Calculated properties

Calculations on the Sn atom at the [1-100]-axis symmetric tilt grain boundary on the (11-21) plane of hcp Ru (one solute atom per 0.84 nm²) with r²SCAN (remark: this method missed its lab check) yield an energy change on moving the solute from a substitutional site in bulk Ru to the most stable segregation site of -0.53 eV.